Calculated properties

## TiZrHf₂O₈ (Cmm2), neutral vacancy on the O sublattice (V_O) (site 2 of 4), relative to the pure elements, supercell of 24 atoms
GGA-PBEsol results
remark: doubtful: it includes the strain energy of another functional's geometry
formation energy E_f: 6.48 eV

## Al₃Pt₂ (P3̄m1), neutral vacancy on the Al sublattice (V_Al) (11-fold site), Al-rich chemical potentials, 45 atoms per supercell, biaxial ε∥ = -0.8% in (0001)
GGA-PBEsol results
formation energy E_f: 2.75 eV

## Co₃RhFe₄ (P4/mmm), neutral vacancy on the Co sublattice (V_Co) (site 3 of 3), relative to the pure elements, supercell of 32 atoms
GGA-PBEsol results
formation energy E_f: 1.82 eV

## CaPtO3 (Cmcm), neutral Ca-on-Pt antisite, 30-atom cell, from the pure elements
MACE-MPA-0 (machine-learned potential) results
formation energy E_f: -3.39 eV